Calculated properties

Ga(C$_{5}$H$_{7}$O$_{2}$)$_{2}$(H$_{2}$O)$_{2}$⁺ (aq) (octahedral, singlet, ligand bound by 4 carbonyl O; ligand, in any protonation state: acetylacetonate) was studied in B3LYP-D4/C-PCM with no outer waters, where its maximum harmonic vibrational wavenumber equals 3805 1/cm. Within B3LYP-D4/C-PCM with no outer waters, the uncharged aqueous species [In(C$_{2}$H$_{3}$O$_{2}$)$_{3}$(H$_{2}$O)$_{3}$] (octahedral, singlet, ligand bound by 3 carboxyl O; ligand, in any protonation state: acetate) is found to have a maximum harmonic vibrational wavenumber of 3777 1/cm. Ti(C$_{4}$H$_{4}$O$_{6}$)(H$_{2}$O)$_{4}$⁺ (aq) (octahedral, doublet, ligand bound by 1 alcohol O and 1 carboxyl O, protonated at alcohol O and carboxyl O; ligand, in any protonation state: L-tartrate) was studied in B3LYP-D4/C-PCM with no outer waters, where its maximum harmonic vibrational wavenumber equals 3826 1/cm. the aqueous species Ce(C$_{3}$H$_{6}$NO$_{2}$)(H$_{2}$O)$_{6}$²⁺ (distorted dodecahedral, doublet, ligand bound by 2 carboxyl O; ligand, in any protonation state: β-alaninate) was studied in B3LYP-D4/C-PCM with no outer waters, where its maximum harmonic vibrational wavenumber equals 3838 1/cm. Fe(C$_{2}$H$_{7}$O$_{7}$P$_{2}$)(H$_{2}$O)$_{5}$⁺ (aq) (octahedral, quintet, ligand bound by 1 phosphoryl O, protonated at alcohol O and phosphoryl O ×3; ligand, in any protonation state: 1-hydroxyethane-1,1-diphosphonate) was studied in B3LYP-D4/C-PCM with no outer waters, where its maximum harmonic vibrational wavenumber equals 3833 1/cm.